Simulation summary

Crystal	Space group	Case	Theory	Remark	Result
a-Al2O3 (7.2 OH/nm²)	-	reaction OH* + MeSH → SMe* + H2O (MeSH = methanethiol), in-plane cell area 1.11 nm², pressure of the gas 10 Pa	transition-state theory on HSE06-D3(BJ)//r2SCAN+rVV10	r2SCAN+rVV10 missed its lab check on sticking probabilities; no saddle was found; one patch of a glass that a learned potential made; the slab has a lower form	log10 of the reaction probability at 250 °C -6.6
an O vacancy in amorphous InGaZnO4 of low density (4.75 g/cm³)	-	168-atom sample no. 3	HSE06	a learned potential made the glass; not checked against measurements; the RPA puts such levels lower in energy	thermodynamic (+2/0) level measured downwards from the conduction band minimum, with the site optimized separately for each charge state 0.17 eV
α-cristobalite SiO2(101) with 4.9 Si-CH3 per nm²	-	C atom (in C4F6; bonded to 2 F and C) of reacted hexafluorobutadiene (turned into C5H3F6 (with CH3 from the slab, on Si)), coverage 0.61 per nm²	PBEsol ΔSCF on r2SCAN+rVV10 geometries	not checked against measurements; other products may be lower	C 1s CLS vs. the C site with 2 F and one C as bonded neighbors in gas-phase C4F6 -1.56 eV
C at the Σ9 (221)[1-10] symmetric tilt grain boundary in bcc Mo	-	one solute atom per 0.89 nm²	r2SCAN	only its sign was checked against measurements	Rice-Wang ΔW_sep per solute, no solute migration to a better surface site after cleavage (< 0 embrittling) 0.61 eV; Δ(2γ_int), solute left at its as-cleaved site 0.11 J/m²
elementary step RhF6* + * → RhF5* + F* on Rh(111)	-	-	harmonic transition-state theory on r2SCAN+rVV10//rev-vdW-DF2	the same calculation in rev-vdW-DF2 missed its lab check on barriers; the slab's lower magnetic state isn't used	common logarithm of the rate constant of the back reaction in s⁻¹ per site, at 300 °C and unit coverages -2.0; base-10 logarithm of the reactive sticking coefficient at 300 °C 0.0
molybdenite (MoS2)	P63/mmc	Mg atom occupying a Mo lattice site	HSE06	a further charge may be stable	q_max (stable charge states) 0.00 e
an extra Re atom in amorphous Ru50Ta50	-	relaxed from the largest voids, mean over sites	r2SCAN	a learned potential made the glass	atoms-in-molecules (AIM) charge on Re at the saddle of the easiest diffusion jump -0.57 e; Bader atomic volume of Re at the saddle point of the lowest-barrier jump 18.6 Å^3; magnetic moment on Re at the transition state for the lowest-energy-barrier hop 0.0 μB; nearest-neighbor distance of Re at the saddle point of the lowest-barrier hop 2.45 Å
chlorinated monoclinic HfO2(-111), with 9.2 Cl per nm²	-	reaction Hf(hfac)4* → Hf vacancy + Hf(hfac)4(g) at a top Hf atom (originally bonded to 4 O and 3 Cl), 1.31 nm² cell	RPBE//r2SCAN+rVV10	not checked against measurements; crowded by its periodic images; includes the strain of a crowded layer; may include a rearrangement of the surface	energy to desorb the etch product -1.36 eV
first transition state in the aqueous cleavage of the Si-Si bond of Si(SiH3)(SnH3)(OH)-SiH3 (a cluster model of SiGeSn) by HF	-	3 further explicit waters, etchant at 1 mol/L, associative path; at this point: Si-F forms and 2 H transfers	ωB97M-V/SMD//B3LYP-D4	-	Wiberg bond order between the central Si and the leaving Si 0.95; charge of the central Si in Knizia's intrinsic atomic orbital scheme 0.62 e; IAO charge q(Si) of the leaving atom 0.34 e; Wiberg index of the developing Si···F bond 0.21
H-terminated 4H-SiC(0001) (one H per surface Si atom)	-	etch step (*C)3SiH + HCl(g) → (*C)3SiCl + H2(g) (HCl replacing H), A_cell = 0.98 nm²	transition-state theory on HSE06-D3(BJ)//r2SCAN+rVV10 with a CCSD(T) cluster correction	r2SCAN+rVV10 missed its lab check on barriers; on the hexagonally stacked one of this polytype's two terraces	log₁₀ of the barrier-crossing rate (s⁻¹ per free site) from the gas phase at 25 °C and 1 Torr -28.2; log₁₀ of the barrier-crossing rate (s⁻¹ per free site) from the gas phase at 250 °C and 1 Torr -14.8; log₁₀ of the barrier-crossing rate (s⁻¹ per free site) from the gas phase at 600 °C and 1 Torr -7.6; log10 of the forward rate constant (s⁻¹) at 25 °C, starting from the adsorbed reactant -21.4
RuY3	Pnma	relaxed using the r2SCAN functional, c the shortest axis and b the longest	LAK + Boltzmann transport with a constant mean free path	the same calculation in r2SCAN missed its lab check	ordinary low-field Hall coefficient R_H for B ∥ a at 295 K (negative for electrons) -3.41 ×10⁻¹⁰ m³/C; ordinary Hall coefficient R_0 at 295 K in a weak field parallel to b (negative for electron-like carriers) -7.43 ×10⁻¹⁰ m³/C; low-field ordinary Hall coefficient R_H at 295 K for B ∥ c 6.66 ×10⁻¹⁰ m³/C; 295 K ordinary Hall coeff. (low field, avg. over directions, − for electrons, + for holes) -1.39 ×10⁻¹⁰ m³/C
La_Zr in TiN(111)/o-Hf0.5Zr0.5O2/TiN(111) (O excess of 5.6 nm⁻²)	-	2.9 Å from the electrode's outermost atomic layer at interface 2, bonded to 6 O, 6.3×10¹³ cm⁻²	r2SCAN	one site in one model	Bader electron transfer from the defect to the electrode -0.37; La–O bond length, the shortest bond of the La atom 2.25 Å; Bader partial charge of La 2.12 e
vacancy-compensated Y-doped Pca2₁ HfO2, Y on 6.25% of cation sites and vacancies on 1.56% of O sites	-	(001) film with ε_xx = ε_yy = +3% in the film plane, one quasirandom Hf30Y2O63 supercell, monodomain, index 1 for the long axis, index 3 for the polarization direction relative to fluorite	r2SCAN+rVV10	not checked against measurements	elastic stiffness constant C11 123 GPa; elastic stiffness constant C22 337 GPa; elastic stiffness constant C33 328 GPa; elastic stiffness constant C23 91 GPa; elastic stiffness constant C13 29 GPa; elastic stiffness constant C12 16 GPa
the gas-phase silylation MoOCl3 + SiHCl3 → MoO(SiCl3)Cl2 + HCl	-	-	transition-state theory with Eckart tunneling on ωB97M-V//ωB97X-D3(BJ)	not checked against measurements	log10(k_∞/cm³ molecule⁻¹ s⁻¹) at 100 °C -33.2; log10(k_∞/cm³ molecule⁻¹ s⁻¹) at 200 °C -29.4; log10(k_∞/cm³ molecule⁻¹ s⁻¹) at 300 °C -26.9; log10(k_∞/cm³ molecule⁻¹ s⁻¹) at 400 °C -25.1
F-43m SiGe host with aluminum incorporated at 1.56% of the germanium lattice positions (3.7×10²⁰ cm⁻³)	-	periodically doped ordered alloy, neutral impurities, r2SCAN cell parameters from before doping, excluding SOC	r2SCAN	not checked against measurements	Fermi level position below the VBM in a rigid-band model of the undoped host with the same number of holes 0.190 eV; rigid-band density of states at the Fermi level of the undoped host at the same hole concentration 3e+21 per eV per cm³
freestanding (110)-oriented tetragonal Hf0.5Zr0.5O2 (P42/nmc) thin film with a thickness of 6 cation layers	-	indices in the a, b, c = 3.6, 3.6, 5.2 Å setting, Hf/Zr alternating plane by plane, after adsorption of 3 H2O per side per 26 Å² cell	one-shot HSE06 on r2SCAN+rVV10 orbitals and geometries	the same calculation in r2SCAN+rVV10 missed its lab check	γ_surf (mean of both faces, relative to the crystal and free H2O at 0 K) -0.38 J/m²; mean H2O uptake energy per molecule, relative to the adsorbate-free film (negative if downhill) -1.195 eV